DFT results

HISS run on CoNiCuSi (F-43m), Au substituting for Co, 1 in 8 (remark: doubtful) finished: total spin magnetic moment of the cell = 11.87 μB